Computed values

compound, space group, functional, bulk modulus [GPa], experimental value
AsLi6O8Sb, P2, SevenNet-l3i5 (machine-learned potential), 94, -
S, P3121, DFT-PBEsol, 12, "S (orthorhombic, Fddd): bulk modulus 7.7 GPa"
Al, -, DFT-PBE, 79, bulk modulus 70 GPa (approximate)
L12 AuNi3, -, EAM (force field), 146, -
FeLaPS, P4/nmm, MACE-MPA-0 (machine-learned potential), 114, -
marcasite FeS2, -, DFT-PBE, 148, "bulk modulus 146.5 GPa (marcasite, 298 K, DAC XRD compression)"
RuMo5N6, P-3m1, PET-OMat-S (machine-learned potential), 328, -
GePb3Si6, R3m, PET-MAD-S 1.6 (machine-learned potential), 60, -
cubic O3PbTi, -, DFT-PBEsol, 191, "O3PbTi (tetragonal perovskite, P4mm): bulk modulus 82.4 GPa (Birch-Murnaghan fit, K0' assumed 4.0, X-ray diffraction compression)"
AlAs5Ga5P, Pm, PET-OMat-S (machine-learned potential), 64, -
Bi2S3Sb2Se3, R3m, PET-OMat-S+D3(BJ) (machine-learned potential), 34, -
O2PtS2Sr2, I4/mmm, MACE-MPA-0 (machine-learned potential), 69, -